First-principles data

When HfTi2S2Se4 (P3m1) is calculated with DFT-HSE06 (remark: doubtful), the theoretical bandgap is 0.2 eV.
We ran DFT-HSE06 on orthorhombic TiPd martensite (+2.4% biaxial strain in the (100) plane) and found that its theoretical bandgap is 0.0 eV.
We ran HSE06+D3(BJ) on SNF (P-421c) (at 1 GPa) and found that its theoretical direct band gap is 5.225 eV.
We ran SevenNet-0+D3(BJ) (machine-learned potential) on KPdO6Br (P312) and found that its C44 is 17.02 GPa, its Poisson's ratio νH in the Hill approximation is 0.298, its longitudinal acoustic velocity (polycrystalline average) is 4.530 km/s, its shear sound speed (polycrystalline) is 2.429 km/s and its elastic-constant Debye temperature TD is 326.2 K.
When Sr2Ir2AlSi (P4mm) (-4.5% biaxial strain in the (001) plane) is calculated with vdW-DF-cx (remark: doubtful: it relaxed to a cell whose proportions differ from the given one's by over 8%), the density of states within about 0.2 eV of the Fermi energy is 0.672 states/eV per atom, the ΔE vs. the undeformed cell is 55.43 meV per atom and the mean in-plane stress (negative in compression) is -8.206 GPa.
We ran HSE06+D3(BJ) on Pt3SO5 (R3) and found that its direction-averaged hole mass mh (harmonic mean) is 1.516 m_e, its Voigt–Reuss–Hill shear modulus is 56.20 GPa, its polycrystalline Young's modulus (Hill) is 138.2 GPa, its maximum phonon frequency at Γ (simulation cell) is 649.0 cm^-1, its mixing energy relative to PtO2 and PtS2 in the P-3m1 structure is 49.64 meV per atom and its Poisson's ratio νH in the Hill approximation is 0.230.
When In2S3 (Imm2) (+2% uniaxial strain along [100], other dimensions held) is calculated with DFT-r2SCAN, the mean nearest-neighbor separation is 2.443 Å, the minimum distance from S to its nearest neighbors is 2.397 Å and the maximum distance from S to its first-shell neighbors is 2.528 Å.
When Na2AgSb (Cmcm) is calculated with DSH, the theoretical bandgap is 1.2 eV.
When Cu2ZnI3Cl (Cm) is calculated with DFT (LDA), the direction-averaged hole mass mh (harmonic mean) is 0.604 m_e, the Voigt–Reuss–Hill shear modulus is 13.37 GPa, the polycrystalline Young's modulus (Hill) is 35.16 GPa, the maximum phonon frequency at Γ (simulation cell) is 253.4 cm^-1, the mixing energy relative to Cu2ZnI4 and Cu2ZnCl4 in the P-42m structure is 21.37 meV per atom and the Poisson's ratio νH in the Hill approximation is 0.315.
When MgThI6 (P-31m) is calculated with SevenNet-l3i5+D3(BJ) (machine-learned potential), the Voigt–Reuss–Hill shear modulus is 5.47 GPa, the polycrystalline Young's modulus (Hill) is 13.96 GPa, the C11 is 18.34 GPa, the C12 is 4.91 GPa, the C13 is 2.92 GPa and the C33 is 39.90 GPa.
When MgCdHg2Te4 (Pm) is calculated with r2SCAN+D3(BJ)-ATM, the theoretical bandgap is 0.7 eV.
When Ti4TaMo3Al2 (P4mm) is calculated with DFT-r2SCAN, the density is 7.331 g/cm3, the mean nearest-neighbor separation is 2.727 Å, the a is 3.257 Å, the c is 15.25 Å and the average distance from the Mo site to its first coordination shell is 2.811 Å.
When BaCaSb (I4/mmm) is calculated with DFT-HSE06, the V/N is 38 A^3/atom.
When InGaSe3 (Cmc21) is calculated with PBEsol+D3 (remark: doubtful: it includes the strain energy of another functional's geometry), the heat of formation is -0.5 eV per atom.
When Tl2HSeBr (P21/m) (-1.2% biaxial strain in the (001) plane) is calculated with DFT-r2SCAN, the ΔE vs. the undeformed cell is 0.505 meV per atom and the mean in-plane stress (negative in compression) is -0.247 GPa.
When WF3 (C2/m) (+0.8% biaxial strain in the (001) plane) is calculated with r2SCAN+rVV10, the theoretical direct band gap is 0.666 eV.